With rev-vdW-DF2, we obtain for CCCHCHCHCO adsorbed on Ir(100) a net QTAIM charge on the adsorbate of -1.06 e, a work function shift on adsorption at 1 adsorbate per 1.19 nm² of -0.69 eV and an upper end of the adsorbate's harmonic vibrational spectrum of 3049 cm^-1. Calculations on Rh(MeCp)(chd) adsorbed on Rh(211) precovered with 7.3 CO per nm² (1.78 nm² cell, chd: 1,3-cyclohexadiene) with rev-vdW-DF2 yield a net QTAIM charge on the adsorbate of 0.65 e, a change in work function due to adsorption of -1.35 eV and an upper end of the adsorbate's harmonic vibrational spectrum of 3126 cm^-1.